compound  case  theory  remark  mean segregation energy E_seg per antisite atom referenced to a substitutional site in bulk NiAl (negative = favorable) [eV]
substitutional Al on the Ni site at the 52.2° Σ75 (3 -4 0)/(2 -11 10) asymmetric grain boundary in CsCl-type NiAl  lowest arrangement found, 6.5 antisite atoms per nm²  RPBE  not checked against measurements; may depend on the cell's size  -1.06